1. amorphous GaZnO_x (Ga/Zn = 2/1), Ga atom (bonded to 4 O; 3.61 Å from the defect) at interstitial H (charge -1; as a hydroxyl; nearest metals Ga at 2.4 Å, Ga at 2.5 Å, Ga at 2.6 Å, Ga at 2.8 Å and Zn at 3.0 Å): DFT-r2SCAN (remark: not checked against measurements; a learned potential made the glass; metals trap two of the electrons; includes a lasting rearrangement of the glass; without the cell's charged background, about 0.2 eV higher per unit of positive charge; with the core hole its sign may differ) initial-state Ga 1s core-level shift (CLS) from the mean Ga binding energy in the defect-free film 0.43 eV, initial-state contribution to the Ga 1s binding energy shift, referenced to the same atom with no defect present 0.00 eV
2. adsorbate-free Ru(0001), intact adsorbed Hf(OEt)4, coverage 0.63 per nm²: r²SCAN on r²SCAN+rVV10 geometries WF after adsorption 3.94 eV